[HSE06] CsNa2RbTe4Ti (space group #3): calculated band gap = 2.19 eV
[PBEsol+U] SSeZn2 (space group #115): calculated band gap = 1.93 eV